Calculated properties

With HSE06, we obtain for Li2ThSnCl8 in P-1 a computed least direct gap of 4.36 eV, a computed band gap with spin-orbit coupling of 4.19 eV and a computed least direct gap with spin-orbit coupling of 4.24 eV. With r2SCAN, we obtain for Li2NdPmSe4 (lithium neodymium promethium selenide) in P2/m an electron density of states mass of 0.95 m_e, an effective density of conduction states at 300 K of 2.3e+19 per cm³, a distance to the next conduction band of 0.01 eV, a hole mass of 0.74 m_e, a hole density of states mass of 1.5 m_e and an effective density of valence states at 300 K of 4.4e+19 per cm³. Calculations on Ca2CoIr3 in R-3m with r2SCAN yield a plasma frequency of 4.03 eV, a rms Fermi velocity of 3.82 ×10⁵ m/s, a resistivity times mean free path of 13.1 ×10⁻¹⁶ Ω m², a lowest plasma frequency of 3.39 eV, a highest plasma frequency of 4.31 eV and a resistivity times mean free path along best axis of 12.0 ×10⁻¹⁶ Ω m². With r2SCAN, we obtain for intermetallic Mn2Pd5Pt in Pbam an electrons per atom (filled shells, Mn 3d) of 5.4, a band centre from the Fermi level (filled shells, Mn 3d) of -2.88 eV, an electrons per atom (filled shells, Pd 4d) of 9.3, a band centre from the Fermi level (filled shells, Pd 4d) of -2.76 eV, an electrons per atom (filled shells, Pt 5d) of 9.1 and a band centre from the Fermi level (filled shells, Pt 5d) of -3.03 eV. Calculations on BCl20Cs3Zr7 in R-3c with r²SCAN+rVV10 yield a hole mass (in the ab plane) of 8.3 m_e and a hole mass (along c) of 6.6 m_e. Calculations on Tl2YScTe4 (thallium yttrium scandium telluride) in P2/m with r²SCAN+rVV10 yield a distance to the next valence band of 0.93 eV. With r2SCAN, we obtain for Hf4FeSi in P4/mcc a nearest neighbours (Fe–Fe) of 2.59 Å, a nearest neighbours (Si–Si) of 2.59 Å and a nearest neighbours (Hf–Fe) of 2.75 Å. Calculations on TlCoFeF6 (thallium cobalt iron fluoride) in P-1 with r²SCAN+U yield a formation energy of -2.40 eV per atom. With r2SCAN, we obtain for Sr2FeTiO6 (strontium iron titanium oxide) in P4/mmm a mean spins with what they induce (Fe) of 3.92 μB. With r2SCAN, we obtain for intermetallic PtAu5 in Cmmm a states at the Fermi level per eV per atom of its element (Pt 5d) of 0.45 and a states at the Fermi level per eV per atom of its element (Au 5d) of 0.093. Calculations on BaVS3 (barium vanadium sulfide) in Cmc21 with r²SCAN shifted to the HSE06 gap yield a refractive index at long wavelengths of 2.68, an electronic permittivity of 7.18, a refractive index at 589 nm of 3.25, a birefringence at long wavelengths of 0.248, a birefringence at 589 nm of 0.820 and an onset of direct absorption at 1 per μm of 1.96 eV. With r2SCAN, we obtain for C20H16N2O8 in P-1 a r2SCAN gap without the coupling of 2.04 eV. Calculations on MgNiF6 (magnesium nickel fluoride) in R-3m with r²SCAN+U+rVV10 shifted to the HSE06 gap yield an onset of direct absorption at 1 per μm of 4.50 eV, a computed onset above band gap of 0.24 eV, an onset of direct absorption at 10 per μm of 4.62 eV, a direct absorption at 589 nm of 0.00 per μm and an efficiency of an ideal solar cell 0.5 μm thick by direct absorption of 0.0 %. With r2SCAN, we obtain for intermetallic HfTaMoRh in F-43m a shear modulus of 101 GPa, a Young's modulus of 262 GPa, a Poisson ratio of 0.30, a density of 13.8 g/cm³, a hydrostatic bulk modulus of 218 GPa and a universal anisotropy index of 0.34. With r2SCAN, we obtain for intermetallic MgCu4Zn2 in I4/mmm a colour CIELAB (L*) of 91, a colour CIELAB (a*) of -2, a colour CIELAB (b*) of 10 and a colour CIELAB (C*) of 10. Calculations on MgHF3 in P21/m with r²SCAN+rVV10 yield a mean Bader charge (Mg) of 1.79 e, a mean Bader charge (H) of 0.75 e and a mean Bader charge (F) of -0.85 e. With r2SCAN, we obtain for FO4PTi in C2/c an elastic constant (C11) of 283 GPa, an elastic constant (C12) of 55.6 GPa, an elastic constant (C13) of 91.2 GPa, an elastic constant (C22) of 66.7 GPa, an elastic constant (C23) of 12.1 GPa and an elastic constant (C33) of 179 GPa. With r²SCAN+rVV10, we obtain for CsAmCl3 (cesium americium chloride) in P4/mbm a magnetisation of 0.48 T. With r2SCAN, we obtain for the 151Eu nuclear gamma resonance (NGR) spectrum of EuHfO12S3 in R3c an isomer shift against EuF3 (Eu) of -14.5 mm/s, a quadrupole coupling (Eu) of 14.84 mm/s, a field gradient Vzz (Eu) of 11.8 ×10²¹ V/m² and a field gradient's asymmetry (Eu) of 0.00. With r²SCAN+rVV10, we obtain for K2SrThS4 (potassium strontium thorium sulfide) in P2/m an electron mass (along b) of 0.59 m_e, an electron mass (along [101]) of 0.66 m_e and an electron mass (at 3° from [10−1]) of 2.9 m_e. With r2SCAN, we obtain for intermetallic Ba2Mg15Al2 in R-3m a colour CIELAB (L*) of 91, a colour CIELAB (a*) of 0.00, a colour CIELAB (b*) of 0.00 and a colour CIELAB (C*) of 0.00. Calculations on HPaS5Sr2 in Cmc21 with HSE06 yield a computed band gap of 2.47 eV. Calculations on SrMg2Si (strontium magnesium silicide) in P4/nmm with r2SCAN yield a field gradient Vzz (Sr) of 4.72 ×10²¹ V/m², a field gradient's asymmetry (Sr) of 0.00, a quadrupole coupling size (Sr) of 34.8 MHz, a highest NQR line (Sr) of 5.80 MHz, a field gradient Vzz (Si) of 2.56 ×10²¹ V/m² and a field gradient's asymmetry (Si) of 0.00. Calculations on intermetallic CaAgAu2 in Cmcm with r2SCAN yield a resistivity times mean free path along worst axis of 16.3 ×10⁻¹⁶ Ω m².